Computed values

Within DFT-PBEsol, Ag2ZnGeS2Se2 (Fmm2) is found to have a formation energy of -0.31 eV per atom.

NbOIBr2 (C2) was studied in SevenNet-l3i5+D3(BJ) (machine-learned potential), where its formation energy equals -1.42 eV per atom.